Relaxed structures from a DFT study of these cases:
- In on Si's site with added H near the interface of HfO2 on Si(001)
- In on Si's site near the interface of HfO2 on Si(001)

They can include metastable forms and reference structures, such as a clean host or a free molecule. Learned potentials proposed many of the starting structures, and made any amorphous part.

A periodic cell (H5Hf39InO90Si103, charge +2), relaxed in r2SCAN:
238
Lattice="10.8885 0 0 0 10.8885 0 -0.3885 -0.5417 31.6355" pbc="T T T"
O 1.321 9.338 0.148
O 1.194 4.134 0.253
Si 7.632 8.358 0.353
Si 0.154 10.469 0.392
Si 5.351 10.686 0.41
Si 2.41 3.059 0.511
Si 10.876 5.176 0.641
Si 7.445 3.167 0.696
Si 5.822 4.959 0.704
Si 2.388 8.204 0.655
Si 1.24 1.3 1.65
Si 9.318 9.456 1.662
Si 6.539 1.319 1.799
Si 9.303 4.004 1.894
Si 3.972 4.088 1.902
Si 1.148 6.731 1.946
Si 6.697 6.775 1.872
Si 3.924 9.477 1.855
Si 2.55 -0.001 3.144
Si 8.01 -0.039 3.072
Si 10.728 2.583 3.113
Si 5.22 2.636 3.238
Si 2.589 5.424 3.245
Si 5.282 8.104 3.2
Si 10.624 8.134 3.163
Si 8.053 5.449 3.264
Si 9.354 1.28 4.499
Si 1.191 3.997 4.493
Si 6.625 4.037 4.528
Si 1.152 9.502 4.475
Si 6.665 9.5 4.49
Si 3.881 1.3 4.582
Si 3.914 6.784 4.59
Si 9.387 6.785 4.613
Si 5.291 -0.055 5.879
Si 10.697 -0.062 5.885
Si 2.531 2.676 5.911
Si 8.001 2.665 5.864
Si 5.27 5.387 5.911
Si 10.759 5.382 5.891
Si 2.513 8.15 5.88
Si 7.991 8.149 5.905
Si 1.169 1.304 7.23
Si 6.643 1.309 7.248
Si 9.362 4.034 7.21
Si 6.638 6.766 7.23
Si 3.902 9.49 7.215
Si 3.9 4.034 7.272
Si 1.201 6.756 7.265
Si 9.354 9.48 7.276
Si 2.54 -0.05 8.582
Si 7.991 -0.048 8.646
Si 5.276 2.666 8.624
Si 10.713 2.68 8.576
Si 8.017 5.41 8.572
Si 5.253 8.116 8.564
Si 10.713 8.107 8.642
Si 2.555 5.401 8.656
Si 9.391 1.33 9.949
Si 6.661 4.067 9.924
Si 6.599 9.44 9.948
Si 3.879 1.297 9.952
Si 1.151 4.024 9.969
Si 9.352 6.732 9.988
Si 3.932 6.792 9.966
Si 1.208 9.481 9.964
Si 5.21 -0.101 11.315
Si -0.132 -0.017 11.329
Si 2.512 2.646 11.339
Si 8.05 2.737 11.288
Si 5.316 5.425 11.312
Si 7.934 8.067 11.34
Si 10.713 5.375 11.387
Si 2.57 8.132 11.353
Si 6.636 1.33 12.439
Si 3.864 4.103 12.536
Si 9.352 9.466 12.555
Si 1.241 6.737 12.686
Si 1.204 1.302 12.786
Si 9.363 4.031 12.785
Si 6.627 6.708 12.793
Si 3.882 9.465 12.783
Si 7.956 0.024 13.823
Si 10.685 8.124 13.958
Si 2.659 5.368 14.111
Si 5.218 8.059 14.134
Si 2.526 -0.073 14.204
Si -0.116 2.705 14.157
In 5.267 2.676 14.194
Si 8.017 5.369 14.202
Si 6.658 9.572 15.164
Si 9.243 1.304 15.277
Si 9.48 6.752 15.392
Si 1.106 9.385 15.412
Si 1.317 4.054 15.523
Si 3.929 6.699 15.63
Si 3.849 1.172 15.688
Si 6.698 4.143 15.715
Si 8.11 8.316 16.441
Si 10.326 10.585 16.555
Si 7.677 2.288 16.742
Si 0.332 5.836 16.725
Si 1.984 7.597 16.653
Si 5.535 -0.052 16.797
Si 2.914 2.934 16.954
Si 5.158 5.213 17.15
O 9.189 9.456 17.2
O 6.627 1.109 17.294
O 6.992 7.619 17.348
O 4.063 3.996 17.557
O 10.584 0.409 18.02
H 8.4 2.7 17.991
O 5.055 9.857 18.035
H 2.188 8.038 18.052
O -0.036 5.375 18.227
O 2.364 2.384 18.394
O 5.681 5.787 18.59
H 7.992 1.686 19.093
Hf 5.962 7.978 19.052
Hf 9.276 10.143 19.304
O 7.709 8.997 19.405
Hf 0.985 1.397 19.498
O 3.895 7.883 19.599
O 1.65 10.295 19.575
Hf 3.654 9.971 19.749
O 8.049 0.981 19.772
O 10.545 2.813 19.821
O 8.567 6.131 19.866
O 4.316 1.036 20
O 5.972 2.992 20.046
Hf 10.103 4.844 19.991
Hf 3.936 3.162 20.237
O 10.143 8.691 20.272
O 2.48 4.559 20.509
Hf 6.824 4.939 20.49
O 8.497 3.746 20.686
O 5.469 9.7 20.677
O 10.414 0.357 20.79
O 6.52 7.129 20.767
Hf 6.185 0.833 20.88
O 2.042 1.95 21.116
O 4.813 5.046 21.081
Hf 3.322 6.598 21.153
Hf 8.38 7.841 21.185
Hf 9.247 2.018 21.496
Hf 0.86 9.572 21.513
O 0.34 5.277 21.555
O 1.52 7.644 21.59
O 2.943 10.047 21.669
O 7.672 9.999 21.818
O 7.315 1.912 22.213
O 4.019 2.883 22.263
Hf 1.671 3.828 22.326
O 9.131 6.356 22.426
O 4.414 7.643 22.355
O 6.903 4.935 22.523
O -0.232 2.863 22.616
O 5.213 0.47 22.683
Hf 3.162 0.868 22.78
O 10.175 8.745 22.823
Hf 5.675 9.087 22.792
O 3.022 5.443 22.95
Hf 0.157 6.77 23.015
O 7.424 8.009 23.203
O 1.073 -0.218 23.273
Hf 5.006 4.549 23.253
O 9.255 0.802 23.422
O 2.036 2.279 23.722
Hf 8.622 9.791 23.71
Hf 7.846 6.021 24.041
O 0.862 5.057 24.077
Hf 0.221 1.498 24.158
Hf 6.79 1.507 24.151
O 1.627 7.755 24.348
O 5.949 3.253 24.424
O 6.707 10.367 24.404
O 3.289 -0.223 24.529
O 5.743 6.022 24.517
O 9.936 6.677 24.844
O 4.964 8.627 24.763
Hf 2.613 6.024 24.976
O 3.67 4.28 25.109
O 8.547 4.443 25.231
Hf 1.654 9.586 25.306
O 5.16 1.337 25.637
O 0.27 2.892 25.582
O 8.894 9.654 25.693
O 0.734 0.418 25.83
O 8.017 1.544 25.78
Hf 10.523 4.833 25.796
O 7.657 7.102 25.819
Hf 4.757 10.294 25.943
Hf 5.682 7.282 26.108
Hf 4.406 3.023 26.416
O 3.667 6.875 26.49
O 1.415 5.703 26.569
Hf 9.415 7.804 26.578
O 0.357 8.723 26.75
O 3.041 9.511 26.819
Hf 7.818 3.314 26.892
O 5.963 4.217 26.9
O 6.228 9.221 27.051
Hf 8.023 -0.114 27.325
Hf 0.497 1.856 27.405
O 2.53 2.721 27.354
O 9.793 3.421 27.385
O 9.89 6.026 27.519
O 9.824 0.53 27.882
O 4.49 0.337 27.967
O 7.101 1.714 28.029
Hf 2.369 6.72 28.146
O 6.14 6.754 28.099
O 8.898 8.933 28.211
O 1.437 0.25 28.578
O 3.701 5.317 28.667
Hf -0.066 9.747 28.705
O 4.756 2.975 28.76
O 7.835 4.344 28.764
Hf 5.873 4.917 28.889
Hf 3.122 9.961 28.864
Hf 10.124 4.671 29.038
O 1.635 8.499 29.029
O 0.558 3.017 29.111
O 6.93 -0.431 29.198
Hf 2.537 3.655 29.16
O 1.226 5.412 29.195
O 4.351 8.416 29.208
Hf 6.344 8.494 29.18
Hf 5.644 1.186 29.293
O 7.475 7.338 30.46
O 10.195 10.253 30.521
O 4.402 -0.062 30.633
O 2.802 2.426 30.723
O 5.337 4.875 30.794
H 7.269 2.295 30.851
O 9.774 5.144 30.925
H 2.654 6.99 31.135
O 6.074 8.993 31.549

A periodic cell (H5Hf39InO90Si103, charge +2), relaxed in r2SCAN:
238
Lattice="10.8885 0 0 0 10.8885 0 -0.3885 -0.5417 31.6355" pbc="T T T"
O 1.327 9.359 0.147
O 1.195 4.155 0.249
Si 7.64 8.372 0.371
Si 0.152 10.482 0.398
Si 5.357 10.699 0.408
Si 2.396 3.067 0.527
Si 10.864 5.186 0.634
Si 7.444 3.18 0.705
Si 5.821 4.97 0.712
Si 2.387 8.22 0.657
Si 1.229 1.315 1.663
Si 9.32 9.474 1.676
Si 6.536 1.334 1.805
Si 9.301 4.02 1.902
Si 3.967 4.103 1.904
Si 1.137 6.748 1.938
Si 6.693 6.791 1.879
Si 3.925 9.495 1.854
Si 2.552 0.017 3.148
Si 8.01 -0.017 3.081
Si 10.723 2.603 3.125
Si 5.219 2.656 3.243
Si 2.582 5.446 3.241
Si 5.281 8.125 3.205
Si 10.627 8.152 3.17
Si 8.052 5.468 3.27
Si 9.35 1.303 4.509
Si 1.19 4.021 4.498
Si 6.623 4.058 4.533
Si 1.154 9.523 4.481
Si 6.664 9.522 4.496
Si 3.879 1.322 4.588
Si 3.908 6.806 4.589
Si 9.385 6.808 4.619
Si 5.292 -0.03 5.885
Si 10.698 -0.038 5.889
Si 2.531 2.702 5.916
Si 8 2.691 5.871
Si 5.268 5.414 5.912
Si 10.76 5.407 5.897
Si 2.514 8.174 5.885
Si 7.992 8.175 5.911
Si 1.168 1.332 7.235
Si 9.362 4.061 7.216
Si 6.636 6.793 7.233
Si 3.902 9.517 7.221
Si 6.642 1.337 7.254
Si 3.9 4.064 7.276
Si 1.202 6.784 7.27
Si 9.355 9.509 7.281
Si 2.541 -0.02 8.586
Si 5.278 2.7 8.628
Si 10.715 2.711 8.582
Si 8.017 5.441 8.576
Si 5.255 8.146 8.569
Si 10.715 8.139 8.646
Si 7.994 -0.016 8.651
Si 2.557 5.432 8.661
Si 6.661 4.102 9.931
Si 3.88 1.332 9.952
Si 9.392 1.365 9.957
Si 1.154 4.057 9.974
Si 3.934 6.824 9.973
Si 9.354 6.766 9.99
Si 1.209 9.514 9.97
Si 6.601 9.473 9.952
Si 5.213 -0.06 11.313
Si -0.128 0.02 11.336
Si 2.518 2.682 11.342
Si 8.052 2.776 11.295
Si 5.32 5.462 11.322
Si 7.938 8.101 11.343
Si 10.715 5.411 11.388
Si 2.573 8.167 11.359
Si 6.635 1.371 12.444
Si 3.873 4.132 12.545
Si 9.352 9.504 12.556
Si 1.245 6.768 12.69
Si 1.209 1.344 12.79
Si 9.362 4.077 12.791
Si 6.633 6.749 12.802
Si 3.886 9.511 12.779
Si 7.957 0.063 13.826
Si 10.691 8.164 13.954
Si 2.665 5.398 14.118
Si 5.226 8.114 14.128
Si 2.539 -0.025 14.206
Si -0.115 2.75 14.156
In 5.289 2.727 14.218
Si 8.018 5.41 14.219
Si 6.659 9.623 15.177
Si 9.246 1.347 15.269
Si 9.485 6.805 15.398
Si 1.117 9.426 15.399
Si 1.314 4.085 15.534
Si 3.941 6.752 15.61
Si 3.865 1.212 15.7
Si 6.723 4.178 15.752
Si 8.125 8.379 16.448
Si 10.349 -0.249 16.537
Si 2 7.645 16.638
Si 0.347 5.891 16.715
Si 5.551 0.001 16.826
Si 7.732 2.322 16.788
Si 2.929 2.981 16.962
Si 5.16 5.292 17.143
O 9.191 9.536 17.191
O 6.628 1.174 17.331
O 7.036 7.703 17.397
O 4.034 4.101 17.505
O 10.628 0.479 17.991
H 8.462 2.719 18.02
H 2.202 8.087 18.036
O 5.078 9.89 18.065
O -0.005 5.444 18.229
O 2.458 2.394 18.427
O 5.65 5.916 18.58
H 6.448 2.667 19.093
Hf 5.95 8.026 19.074
Hf 9.247 10.274 19.271
Hf 0.994 1.431 19.485
O 7.673 9.107 19.467
O 1.673 10.33 19.549
O 5.955 3.315 19.609
O 3.848 7.89 19.61
O 10.577 2.877 19.811
O 8.596 6.235 19.847
Hf 3.655 9.996 19.75
O 8.075 0.932 19.875
O 4.545 1.016 20.018
Hf 10.104 4.894 19.962
Hf 3.935 3.124 20.277
O 10.118 8.782 20.254
O 2.477 4.499 20.513
Hf 6.852 5.1 20.478
O 8.459 3.817 20.616
O 5.396 9.533 20.739
O 10.468 0.416 20.774
O 6.542 7.175 20.808
Hf 6.363 0.467 20.919
O 2.137 1.939 21.082
O 4.822 4.992 21.057
Hf 3.281 6.56 21.134
Hf 8.437 7.903 21.203
Hf 9.155 2.047 21.378
O 0.341 5.295 21.533
Hf 0.834 9.586 21.486
O 1.501 7.65 21.587
O 2.922 10.072 21.66
O 7.563 9.912 21.926
O 7.222 1.9 22.128
O 4.153 2.799 22.268
Hf 1.605 3.799 22.31
O 9.118 6.345 22.412
O 4.373 7.535 22.383
O 6.896 4.967 22.502
O -0.271 2.826 22.57
O 5.243 0.323 22.74
Hf 3.214 0.838 22.799
O 10.103 8.727 22.782
O 3.009 5.364 22.934
Hf 5.638 8.955 22.866
Hf 0.14 6.766 23.019
O 1.02 -0.276 23.277
Hf 5.029 4.508 23.256
O 7.427 7.974 23.29
O 9.161 0.778 23.391
O 2.013 2.244 23.668
Hf 8.589 9.76 23.791
Hf 7.839 6.006 24.049
Hf 0.177 1.457 24.097
Hf 6.767 1.474 24.098
O 0.836 5.028 24.052
O 6.086 3.27 24.401
O 1.614 7.715 24.351
O 3.261 -0.262 24.536
O 5.729 6.002 24.529
O 6.695 10.335 24.539
O 9.92 6.66 24.843
O 4.92 8.58 24.79
Hf 2.61 5.97 24.956
O 3.684 4.219 25.102
O 8.547 4.423 25.212
Hf 1.638 9.551 25.317
O 0.247 2.844 25.541
O 5.087 1.361 25.557
O 8.928 9.614 25.73
O 0.689 0.379 25.801
O 7.994 1.508 25.76
Hf 10.509 4.783 25.778
O 7.643 7.051 25.864
Hf 4.775 10.291 25.926
Hf 5.663 7.24 26.146
Hf 4.346 2.979 26.465
O 1.402 5.64 26.541
O 3.643 6.818 26.49
Hf 9.407 7.748 26.61
Hf 7.77 3.284 26.829
O 0.36 8.662 26.772
O 3.052 9.473 26.812
O 5.912 4.189 26.898
O 6.212 9.185 27.062
Hf 8 -0.135 27.316
O 9.752 3.365 27.348
Hf 0.456 1.813 27.375
O 2.477 2.695 27.363
O 9.882 5.967 27.511
O 4.48 0.339 27.93
O 9.801 0.488 27.884
O 7.066 1.695 27.996
Hf 2.309 6.666 28.127
O 6.108 6.726 28.131
O 8.882 8.889 28.23
O 1.419 0.214 28.551
O 7.81 4.31 28.736
O 3.65 5.285 28.682
Hf -0.079 9.717 28.717
O 4.717 2.95 28.77
Hf 3.117 9.926 28.834
Hf 5.842 4.881 28.888
Hf 10.053 4.604 29.026
O 1.64 8.465 29.03
O 0.497 2.966 29.103
O 6.928 -0.437 29.189
Hf 2.468 3.627 29.175
O 1.169 5.366 29.179
O 4.381 8.444 29.247
Hf 6.365 8.481 29.195
Hf 5.626 1.168 29.283
O 7.497 7.344 30.484
O 10.188 10.254 30.525
O 4.412 -0.043 30.632
O 2.769 2.408 30.731
O 5.341 4.872 30.797
H 7.262 2.309 30.858
O 9.746 5.116 30.913
H 2.651 7.001 31.138
O 6.088 9.009 31.557

A periodic cell (H5Hf39InO90Si103, charge +1, net moment 1 μB), relaxed in r2SCAN:
238
Lattice="10.8885 0 0 0 10.8885 0 -0.3885 -0.5417 31.6355" pbc="T T T"
O 1.322 9.335 0.144
O 1.198 4.134 0.247
Si 7.632 8.354 0.355
Si 0.157 10.468 0.396
Si 5.349 10.682 0.412
Si 2.411 3.057 0.516
Si 10.879 5.173 0.645
Si 7.444 3.164 0.7
Si 5.823 4.957 0.708
Si 2.387 8.203 0.662
Si 1.242 1.298 1.656
Si 9.319 9.453 1.664
Si 6.539 1.315 1.801
Si 9.306 4.001 1.896
Si 3.973 4.087 1.905
Si 6.698 6.773 1.876
Si 3.924 9.475 1.861
Si 1.149 6.729 1.952
Si 8.011 -0.042 3.077
Si 10.729 2.582 3.12
Si 2.552 -0.004 3.152
Si 5.221 2.633 3.241
Si 5.284 8.101 3.206
Si 10.626 8.131 3.169
Si 2.591 5.422 3.252
Si 8.056 5.446 3.268
Si 9.356 1.277 4.507
Si 1.194 3.995 4.503
Si 6.627 4.033 4.533
Si 1.154 9.499 4.485
Si 6.668 9.496 4.498
Si 3.884 1.298 4.591
Si 3.916 6.781 4.599
Si 9.388 6.782 4.622
Si 5.295 -0.058 5.885
Si 10.7 -0.064 5.891
Si 2.535 2.674 5.918
Si 8.002 2.662 5.868
Si 5.272 5.383 5.916
Si 10.761 5.379 5.898
Si 2.516 8.147 5.887
Si 7.993 8.145 5.912
Si 1.173 1.304 7.241
Si 9.363 4.029 7.219
Si 6.64 6.761 7.241
Si 3.907 9.488 7.226
Si 6.646 1.306 7.258
Si 3.904 4.031 7.284
Si 1.205 6.752 7.277
Si 9.357 9.477 7.286
Si 7.995 -0.051 8.649
Si 2.549 -0.048 8.587
Si 5.28 2.662 8.631
Si 10.715 2.677 8.58
Si 8.017 5.403 8.578
Si 5.256 8.111 8.571
Si 10.716 8.105 8.644
Si 2.559 5.399 8.662
Si 6.664 4.061 9.942
Si 3.886 1.296 9.97
Si 9.394 1.33 9.959
Si 1.156 4.018 9.979
Si 9.354 6.726 9.994
Si 3.94 6.785 9.981
Si 6.599 9.438 9.958
Si 1.217 9.48 9.968
Si 5.224 -0.099 11.32
Si -0.124 -0.022 11.325
Si 2.518 2.652 11.341
Si 8.053 2.725 11.293
Si 5.312 5.413 11.32
Si 7.939 8.059 11.335
Si 10.717 5.376 11.386
Si 2.574 8.132 11.353
Si 6.641 1.33 12.474
Si 3.866 4.095 12.573
Si 9.359 9.459 12.553
Si 1.239 6.745 12.696
Si 1.21 1.302 12.785
Si 9.368 4.027 12.785
Si 6.629 6.702 12.794
Si 3.89 9.465 12.785
Si 7.978 0.003 13.796
Si 10.686 8.123 13.945
Si 2.646 5.387 14.092
Si 5.225 8.055 14.134
Si 2.533 -0.071 14.202
Si -0.109 2.703 14.159
In 5.265 2.669 14.192
Si 8.019 5.361 14.201
Si 6.672 9.571 15.16
Si 9.244 1.293 15.265
Si 9.487 6.749 15.387
Si 1.109 9.382 15.403
Si 1.332 4.057 15.524
Si 3.929 6.692 15.631
Si 3.847 1.165 15.709
Si 6.705 4.134 15.725
Si 8.122 8.311 16.427
Si 10.334 10.585 16.543
Si 1.986 7.595 16.648
Si 7.682 2.276 16.732
Si 0.338 5.835 16.717
Si 5.539 -0.057 16.786
Si 2.922 2.933 16.951
Si 5.165 5.207 17.146
O 9.201 9.453 17.203
O 6.632 1.1 17.303
O 7.014 7.62 17.356
O 4.074 3.988 17.59
O 10.59 0.414 18.015
H 8.417 2.669 17.983
H 2.177 8.044 18.048
O 5.067 9.85 18.039
O -0.037 5.383 18.227
O 2.365 2.402 18.408
O 5.689 5.79 18.591
Hf 5.968 7.983 19.034
H 8.001 1.67 19.074
Hf 9.281 10.141 19.289
O 7.709 9.005 19.414
Hf 0.982 1.399 19.484
O 3.898 7.888 19.6
O 1.652 10.299 19.574
Hf 3.659 9.975 19.735
O 8.051 0.977 19.77
O 10.545 2.817 19.823
O 8.568 6.14 19.871
O 4.306 1.046 19.997
Hf 10.105 4.85 19.981
O 5.965 2.993 20.052
Hf 3.923 3.172 20.203
O 10.142 8.694 20.274
O 2.475 4.57 20.505
Hf 6.82 4.949 20.475
O 8.491 3.75 20.67
O 5.465 9.719 20.679
O 10.413 0.359 20.786
O 6.518 7.141 20.765
Hf 6.179 0.854 20.868
O 2.033 1.954 21.112
O 4.81 5.056 21.071
Hf 3.325 6.608 21.147
Hf 8.376 7.845 21.183
Hf 9.249 2.026 21.483
Hf 0.861 9.579 21.507
O 0.337 5.28 21.554
O 1.518 7.65 21.59
O 2.943 10.055 21.663
O 7.657 9.995 21.834
O 7.321 1.918 22.206
O 4.004 2.898 22.247
Hf 1.674 3.83 22.317
O 9.131 6.361 22.431
O 4.415 7.651 22.354
O 6.9 4.944 22.513
O -0.234 2.866 22.614
O 5.216 0.492 22.68
Hf 3.164 0.879 22.765
O 10.174 8.75 22.827
Hf 5.678 9.097 22.782
O 3.023 5.449 22.947
Hf 0.157 6.774 23.011
Hf 5.003 4.551 23.239
O 7.421 8.008 23.21
O 1.071 -0.216 23.272
O 9.251 0.804 23.423
O 2.036 2.282 23.718
Hf 8.62 9.792 23.709
Hf 7.842 6.022 24.038
Hf 6.792 1.51 24.141
O 0.862 5.061 24.076
Hf 0.22 1.501 24.15
O 1.631 7.758 24.347
O 5.947 3.253 24.406
O 6.697 10.373 24.408
O 3.294 -0.216 24.52
O 5.74 6.02 24.517
O 9.938 6.679 24.845
O 4.964 8.626 24.761
Hf 2.614 6.025 24.972
O 3.669 4.28 25.107
O 8.547 4.444 25.231
Hf 1.658 9.592 25.297
O 5.163 1.345 25.639
O 0.269 2.894 25.579
O 8.883 9.654 25.695
O 0.736 0.422 25.826
O 8.013 1.545 25.78
Hf 10.524 4.837 25.794
O 7.658 7.098 25.822
Hf 4.762 10.297 25.933
Hf 5.682 7.284 26.105
Hf 4.403 3.025 26.416
O 3.669 6.874 26.49
O 1.417 5.705 26.568
Hf 9.417 7.805 26.576
O 0.354 8.731 26.74
O 3.043 9.515 26.812
Hf 7.82 3.312 26.891
O 5.964 4.211 26.898
O 6.227 9.221 27.052
Hf 8.021 -0.116 27.327
Hf 0.497 1.856 27.4
O 2.529 2.72 27.355
O 9.795 3.422 27.383
O 9.892 6.028 27.52
O 9.824 0.531 27.879
O 4.494 0.336 27.966
O 7.106 1.713 28.035
Hf 2.376 6.719 28.147
O 6.138 6.752 28.099
O 8.901 8.934 28.212
O 1.439 0.251 28.573
O 3.704 5.311 28.667
Hf -0.066 9.748 28.704
O 4.757 2.971 28.761
O 7.838 4.344 28.763
Hf 5.875 4.914 28.89
Hf 3.122 9.962 28.858
Hf 10.126 4.671 29.038
O 1.633 8.499 29.02
O 0.558 3.015 29.109
O 6.93 -0.435 29.199
Hf 2.536 3.651 29.164
O 1.229 5.41 29.194
O 4.341 8.406 29.198
Hf 6.337 8.49 29.185
Hf 5.645 1.184 29.297
O 7.473 7.336 30.458
O 10.202 10.253 30.52
O 4.401 -0.071 30.628
O 2.802 2.422 30.724
O 5.343 4.872 30.794
H 7.262 2.294 30.851
O 9.78 5.142 30.924
H 2.652 6.99 31.138
O 6.068 8.987 31.542

A periodic cell (H5Hf39InO90Si103, charge +1, net moment 1 μB), relaxed in r2SCAN:
238
Lattice="10.8885 0 0 0 10.8885 0 -0.3885 -0.5417 31.6355" pbc="T T T"
O 1.327 9.356 0.142
O 1.199 4.155 0.242
Si 7.64 8.368 0.372
Si 0.154 10.48 0.401
Si 5.354 10.694 0.409
Si 2.398 3.065 0.531
Si 10.868 5.184 0.637
Si 7.443 3.177 0.708
Si 5.821 4.968 0.715
Si 2.387 8.218 0.663
Si 1.23 1.313 1.668
Si 9.32 9.472 1.678
Si 6.536 1.329 1.806
Si 9.304 4.017 1.903
Si 3.967 4.102 1.908
Si 1.138 6.745 1.944
Si 6.694 6.789 1.882
Si 3.925 9.492 1.86
Si 8.011 -0.021 3.085
Si 10.724 2.602 3.13
Si 2.554 0.015 3.155
Si 5.22 2.652 3.246
Si 2.584 5.444 3.248
Si 5.283 8.123 3.21
Si 10.628 8.149 3.176
Si 8.055 5.466 3.273
Si 9.351 1.3 4.517
Si 1.192 4.019 4.508
Si 6.625 4.056 4.538
Si 1.155 9.521 4.49
Si 6.666 9.519 4.504
Si 3.881 1.32 4.596
Si 3.91 6.804 4.598
Si 9.386 6.804 4.628
Si 5.295 -0.031 5.891
Si 10.701 -0.039 5.895
Si 2.535 2.7 5.922
Si 8.001 2.689 5.875
Si 5.27 5.41 5.917
Si 10.761 5.405 5.904
Si 2.517 8.172 5.892
Si 7.993 8.171 5.917
Si 1.172 1.331 7.245
Si 9.362 4.057 7.225
Si 6.637 6.789 7.244
Si 3.907 9.515 7.231
Si 6.645 1.335 7.265
Si 3.904 4.061 7.287
Si 1.205 6.781 7.282
Si 9.357 9.506 7.291
Si 2.55 -0.018 8.591
Si 5.282 2.697 8.635
Si 10.717 2.708 8.585
Si 8.017 5.434 8.582
Si 5.258 8.142 8.576
Si 10.717 8.137 8.647
Si 7.998 -0.019 8.655
Si 2.561 5.43 8.666
Si 6.664 4.097 9.948
Si 3.886 1.331 9.969
Si 9.395 1.365 9.966
Si 1.158 4.051 9.983
Si 3.942 6.817 9.987
Si 9.355 6.76 9.996
Si 1.217 9.512 9.974
Si 6.601 9.472 9.962
Si 5.228 -0.057 11.318
Si -0.12 0.015 11.331
Si 2.523 2.689 11.343
Si 8.055 2.764 11.3
Si 5.315 5.451 11.331
Si 7.942 8.094 11.337
Si 10.719 5.412 11.386
Si 2.576 8.167 11.358
Si 6.641 1.371 12.479
Si 3.873 4.126 12.581
Si 9.359 9.497 12.554
Si 1.242 6.776 12.699
Si 1.214 1.344 12.789
Si 9.366 4.074 12.791
Si 6.634 6.745 12.802
Si 3.893 9.512 12.78
Si 7.979 0.043 13.799
Si 10.691 8.163 13.941
Si 2.65 5.418 14.098
Si 5.232 8.113 14.13
Si 2.545 -0.023 14.204
Si -0.109 2.749 14.156
In 5.286 2.72 14.212
Si 8.02 5.405 14.218
Si 6.672 9.625 15.175
Si 9.248 1.336 15.258
Si 9.49 6.803 15.393
Si 1.118 9.424 15.39
Si 1.327 4.089 15.534
Si 3.941 6.746 15.61
Si 3.861 1.207 15.719
Si 6.727 4.17 15.757
Si 8.134 8.376 16.436
Si 10.356 -0.25 16.526
Si 2.001 7.644 16.632
Si 0.353 5.89 16.706
Si 5.556 0.001 16.817
Si 7.737 2.316 16.777
Si 2.937 2.98 16.958
Si 5.166 5.285 17.137
O 9.2 9.534 17.195
O 6.63 1.174 17.344
O 7.053 7.706 17.404
O 4.045 4.092 17.536
O 10.634 0.479 17.988
H 8.481 2.701 18.007
H 2.191 8.094 18.031
O 5.09 9.887 18.07
O -0.003 5.451 18.228
O 2.459 2.407 18.439
O 5.662 5.914 18.58
H 6.426 2.676 19.055
Hf 5.957 8.029 19.057
Hf 9.252 10.271 19.26
Hf 0.993 1.43 19.471
O 7.675 9.11 19.475
O 1.677 10.331 19.549
O 5.957 3.302 19.62
O 3.851 7.89 19.61
Hf 3.659 9.995 19.738
O 10.58 2.879 19.813
O 8.082 0.927 19.877
O 8.6 6.24 19.851
O 4.536 1.018 20.019
Hf 10.108 4.897 19.951
Hf 3.923 3.131 20.246
O 10.12 8.783 20.253
O 2.472 4.51 20.508
Hf 6.849 5.105 20.46
O 8.459 3.822 20.605
O 5.393 9.541 20.741
O 10.472 0.417 20.773
O 6.542 7.18 20.803
Hf 6.362 0.477 20.909
O 4.819 4.998 21.046
O 2.131 1.944 21.078
Hf 3.284 6.564 21.126
Hf 8.434 7.904 21.197
Hf 9.158 2.053 21.365
O 0.338 5.294 21.532
Hf 0.835 9.591 21.481
O 1.5 7.652 21.585
O 2.922 10.077 21.657
O 7.554 9.919 21.932
O 7.228 1.904 22.122
O 4.144 2.811 22.251
Hf 1.608 3.799 22.301
O 9.118 6.348 22.416
O 4.374 7.536 22.382
O 6.893 4.974 22.491
O -0.27 2.826 22.569
O 5.247 0.338 22.737
Hf 3.221 0.849 22.782
O 10.101 8.728 22.782
O 3.009 5.366 22.931
Hf 5.638 8.96 22.857
Hf 0.14 6.767 23.015
Hf 5.028 4.51 23.24
O 1.015 -0.281 23.28
O 7.423 7.975 23.289
O 9.158 0.779 23.397
O 2.015 2.243 23.664
Hf 8.588 9.759 23.787
Hf 7.836 6.005 24.044
Hf 0.178 1.458 24.092
Hf 6.774 1.476 24.09
O 0.838 5.03 24.052
O 1.618 7.715 24.349
O 6.083 3.268 24.383
O 3.267 -0.255 24.526
O 5.728 5.999 24.527
O 6.691 10.339 24.54
O 9.923 6.66 24.843
O 4.921 8.58 24.787
Hf 2.612 5.97 24.951
O 3.684 4.219 25.101
O 8.547 4.423 25.213
Hf 1.642 9.557 25.306
O 0.246 2.845 25.537
O 5.093 1.366 25.561
O 8.921 9.614 25.728
O 0.695 0.383 25.799
O 7.993 1.509 25.763
Hf 10.511 4.786 25.776
O 7.645 7.051 25.861
Hf 4.778 10.295 25.919
Hf 5.665 7.242 26.141
Hf 4.346 2.98 26.464
O 1.406 5.641 26.54
O 3.646 6.817 26.488
Hf 9.411 7.75 26.605
Hf 7.775 3.282 26.832
O 0.359 8.669 26.761
O 3.053 9.479 26.804
O 5.917 4.183 26.897
O 6.211 9.184 27.062
Hf 8 -0.137 27.317
O 9.756 3.367 27.347
Hf 0.458 1.814 27.372
O 2.478 2.694 27.365
O 9.885 5.97 27.511
O 4.485 0.337 27.93
O 9.802 0.489 27.881
O 7.073 1.693 28.004
Hf 2.318 6.666 28.126
O 6.11 6.723 28.128
O 8.887 8.89 28.227
O 1.422 0.215 28.548
O 7.814 4.311 28.736
O 3.655 5.279 28.678
Hf -0.078 9.718 28.716
O 4.721 2.947 28.77
Hf 3.119 9.927 28.829
Hf 5.845 4.878 28.889
Hf 10.059 4.606 29.027
O 1.638 8.465 29.021
O 0.499 2.966 29.102
O 6.928 -0.443 29.189
Hf 2.47 3.624 29.179
O 1.175 5.366 29.177
O 4.371 8.431 29.235
Hf 6.358 8.477 29.198
Hf 5.629 1.165 29.288
O 7.494 7.342 30.481
O 10.194 10.253 30.523
O 4.411 -0.054 30.626
O 2.771 2.405 30.732
O 5.347 4.869 30.796
H 7.252 2.307 30.856
O 9.754 5.117 30.912
H 2.65 7 31.141
O 6.082 9.002 31.549
